formula & space group & case & lab value & theory & remark & result \\
\hline
CrCl2F & Immm & - & - & r²SCAN+rVV10 & - & largest atom-resolved magnetic moment 2.37 Bohr magnetons; net magnetization 0.00 T; energy of the lowest non-ferromagnetic order relative to the ferromagnetic state -27 meV per magnetic atom \\
Ge1 N2 Sc3 & P6$_3$/mmc, no. 194 & (10$\bar{1}$2) slab & - & r²SCAN+rVV10 & - & work function φ 3.22 eV \\
NaScSe2 & R-3m & - & - & DFT-r2SCAN & - & shear modulus μ 32 GPa; elastic modulus 78 GPa \\
chalcopyrite ZnGeSb$_2$ & - & (114) slab & - & r²SCAN+rVV10 & - & surface formation energy 0.71 J/m^2 \\
Be1 Cd1 P4 Si2 & I$\bar{4}$, no. 82 & - & - & AFQMC on cohesion (with the RPA's size correction) & - & auxiliary-field QMC cohesive energy E$_{coh}$ 3.87 eV per atom; correlation share of E$_{coh}$ 45 % \\
Co1 Ge1 Mn2 & I$\bar{4}$m2, no. 119 & - & - & DFT-r2SCAN & - & heat of formation -0.15 eV per atom \\
hawleyite (cadmium sulfide) & - & - & band gap 2.42 eV (sphalerite, 298 K) & r²SCAN+rVV10 & - & calculated band gap 1.52 eV \\
Br6 Na3 Sc1 & P$\bar{3}$1c, no. 163 & - & - & DFT-r2SCAN & - & calculated band gap 3.82 eV \\
MgBe2Te3 & Cc & - & - & DFT-HSE06 & - & calculated band gap 2.79 eV \\
Ag3 La5 & I4/mcm, no. 140 & (112) slab & - & DFT-r2SCAN & - & surface formation energy 0.79 J/m^2 \\
Al1 Ni3 O6 & R3, no. 146 & - & - & DFT-r2SCAN & the magnetic order is undecided & magnetic moment per atom 0.30 Bohr magnetons per atom \\
Sr2Al2SiO7 & Cmm2 & - & - & DFT-r2SCAN & - & shear modulus μ 55 GPa; elastic modulus 140 GPa \\
TiO(SO$_4$) (titanyl sulfate) & P2$_1$2$_1$2$_1$, no. 19 & - & - & TASK & - & calculated smallest vertical gap minus fundamental gap at the TASK level 0.02 eV \\
Cr1 Cs1 O7 V2 & P2/c, no. 13 & - & - & DFT-HSE06 & the magnetic order is undecided & magnetic moment per atom 0.27 Bohr magnetons per atom \\
Ga1 Mn5 & Cmmm, no. 65 & (010) slab & - & DFT-r2SCAN & - & surface formation energy 1.65 J/m^2 \\
MnSn(PO4)2 & C2/m & - & - & r²SCAN+U & - & heat of formation -2.35 eV per atom \\